[rev-vdW-DF2] reaction RhO(Cp)* → Rh(Cp)* + O* on Rh(100) (remark: this method missed its lab check; a bond is so stretched that an adsorbate may be little more than its pieces; the barrier may be far too high, as the path may not begin at the reactant's lowest pose): activation barrier relative to the adsorbed reactant = 0.69 eV
[r²SCAN with a full core hole] amorphous Ga-Zn oxide (Ga:Zn = 2:1), O atom (neighbours Ga at 1.82 Å (which has 4 O), Zn at 1.87 Å (4 O), Zn at 1.93 Å (4 O)), defect-free, quenched sample 7, 1 eV broadening, energy scale calibrated to ZnO's measured peak (remark: not checked against measurements; a learned potential made the glass): O K-edge absorption cross section at the 1st of 2 peaks = 1.37 Mb, X-ray absorption cross-section σ at the 2nd of 2 O K-edge peaks = 0.87 Mb
[rev-vdW-DF2] SiHI2 adsorbed on Si-terminated IrSi(011) (axes b < a < c) precovered with 19.1 Ir per nm², 1.57 nm² cell (remark: the surface itself rearranges; an adsorbed state may be short-lived): nearest surface Ir distance from adsorbate I = 2.66 Å, nearest surface Ir distance from adsorbate Si = 2.25 Å, r_max(I–Si), adsorbate-internal bonds = 2.67 Å, Si–H bond length in the adsorbate = 1.50 Å
[rev-vdW-DF2] reaction Al(hfac)Cl* → AlCl* + hfac* on Al/Cu-terminated θ-CuAl2(101), hfac: hexafluoroacetylacetonate (remark: this method missed its lab check; the saddle has no imaginary mode on a rigid slab): activation barrier relative to the adsorbed reactant = 1.45 eV
[PBEsol at r²SCAN's lattice] 3C-SiC, carbon antisite on the silicon site complexed with hydrogen at an interstitial site, 3C, charge state +1, point group C3v: smallest bond length r(H–C) at the defect centre (90-site cell, one-point Brillouin-zone sampling) = 1.102 Å, ⟨d(C–C)⟩ over 3 C neighbors of the defect C (90-site cell, single k-point) = 1.531 Å
[r²SCAN with semicore states] amorphous oxide of In and Ga in the atomic ratio 1:5, O atom (bonded to 1 In and 2 Ga at 1.82 to 2.19 Å), pristine, quenched model 4 (remark: such values missed their lab check; a learned potential made the glass): ¹⁷O quadrupole coupling constant (C_Q) = 5.79 MHz
[HSE06 on r²SCAN geometries] BN (F-43m), recoiling B atom, bonded to 4 N, 184-atom cell at 0 K, kicked about 3° off [100], 53° from pointing at a bonded neighbour, on a line that passes 0.2 Å from the B atom 3.6 Å ahead, one trajectory after a recoil of 35.7 eV (remark: not checked against measurements): maximum potential energy along the trajectory relative to the perfect crystal = 27.68 eV
[HSE06] HfO2 on Si(001) with an interfacial SiO2 layer, O atom (bonded to 1 P at 1.63 Å and 1 Si at 1.65 Å with an angle of 153°; bonded to the added P; at the Si/SiO2 interface at the channel's lower face) at a Si dangling bond (backed by two Si and one O) with P in place of the Si (charge 0; 0.4 Å into the Si from the Si/SiO2 interface at the channel's lower face) in a stack (remark: one small model of the interface): IAO-derived net atomic charge q(O) in the ground state = -0.86 e